compound  symmetry  case  theory  remark  result
vacuum-separated ZrO2 (110) slab containing 6 cation planes and constructed from the nonpolar orthorhombic structure (space group Pbcn)  -  pristine surface, fixed symmetry, indexed using lattice parameters 5.0, 5.6 and 5.2 Å  r2SCAN+rVV10  not checked against measurements; the Pbcn crystal isn't quite a minimum; keeps its phase only while its symmetry is held  surface stress along the cell's 5.18 Å edge (positive if tensile) -3.28 N/m; surface stress perpendicular to the cell's 5.18 Å edge (positive if tensile) -0.38 N/m; magnitude of the shear surface stress along the cell's 5.18 Å edge 0.01 N/m
splitting of chemisorbed AlFI2 into adsorbed AlI2 and a fluorine adatom on Al-terminated NiAl(100)  -  -  harmonic transition-state theory on rev-vdW-DF2  this method missed its lab check on barriers  log10 of the forward rate constant in s⁻¹ (200 °C) 7.8; log10 of the forward rate constant in s⁻¹ (300 °C) 8.6; log10 of the forward rate constant in s⁻¹ (400 °C) 9.2; log10 of the reaction probability per collision from the gas (300 °C) 0.0
Ti3SiC2  P63/mmc  interstitial O, O takes a site of C and pushes that atom out, under 1 bar of O2, if no compound forms  r2SCAN+rVV10 on rescaled r2SCAN geometries  not checked against measurements; the lowest interstitial has a host atom off its site, which may take a high barrier to reach; beyond the dilute limit, so only a formal value  log10 of the solubility in O atoms per host atom (100 °C) 33.4; log10 of the solubility in O atoms per host atom (400 °C) 16.5; log10 of the solubility in O atoms per host atom (800 °C) 8.7
ZrB2  P6/mmm, #191  zirconium-site germanium, chemical-potential range limited by precipitation of the pure elements or by vacancies forming spontaneously, without other compounds as competing phases  r2SCAN meta-GGA  not checked against measurements; may not be converged with the cell's size  solution energy (Zr-rich, Ge from bulk Ge) 6.62 eV; solution energy (B-rich, Ge from bulk Ge) 3.42 eV